Ag3 Au2 La3 [P-62m] by r²SCAN → N(E_F) with SOC 0.72 per eV per atom
Br1 I1 O2 Sr2 Zn1 [I4mm] by r2SCAN+rVV10 → electron DOS mass m_de 0.41 m_e, CB effective density of states at 300 K 6.5e+18 cm^-3, splitting between the lowest and second-lowest conduction bands 1.29 eV, hole effective mass m_p* 0.75 m_e, DOS effective mass m*_DOS (holes) 1.8 m_e, effective valence band density of states (300 K) 5.9e+19 cm^-3
C3 Na2 O9 Pb2 [Amm2] by r²SCAN → energy separation between the two highest valence bands 0.46 eV
Ag3Ga2AlSe6 [I-4] by r²SCAN → elastic tensor component C11 77.2 GPa, elastic tensor component C12 50.5 GPa, elastic tensor component C13 50.0 GPa, elastic tensor component C33 66.4 GPa, elastic tensor component C44 20.5 GPa, elastic tensor component C66 26.8 GPa
Cl3 Eu1 Rb1 [Pnma] by r2SCAN+rVV10 → net magnetic moment μ 1.40 μB/atom
Tm2OS2 [P21/c] by r²SCAN → effective mass of electrons 2.40 m_e
Au6 Ba2 Pd1 Si1 [R-3m] by r²SCAN → interband part of Im ε(ω) at a photon energy of 0.5 eV 47, interband part of Im ε(ω) at a photon energy of 0.75 eV 27, interband part of Im ε(ω) at a photon energy of 1 eV 22, interband part of Im ε(ω) at a photon energy of 1.25 eV 22, interband part of Im ε(ω) at a photon energy of 1.5 eV 19, interband part of Im ε(ω) at a photon energy of 2 eV 14
Dy1 Fe6 Sn6 [Cmcm] by r²SCAN → ΔH_f -0.08 eV atom⁻¹
Ba3 O9 Sb2 Sn1 [P-3m1] by r²SCAN → ρλ along the worst axis 57.1 ×10⁻¹⁶ Ω m²
Mg2 Rh4 Sn1 Y1 [R-3m] by r²SCAN → average volume of yttrium atoms by Bader partitioning 13.3 Å^3, average volume of magnesium atoms by Bader partitioning 5.4 Å^3, average volume of rhodium atoms by Bader partitioning 22.6 Å^3, average volume of tin atoms by Bader partitioning 16.8 Å^3
Au2 Cu1 F8 [P-1] by r2SCAN+rVV10 → magnetic moment on the copper atom 0.76 μ_B
Mg2 Pt9 W1 [P4/mmm] by r²SCAN → real part of the relative permittivity at 633 nm -7.4, imaginary part of the dielectric constant at a wavelength of 633 nm 46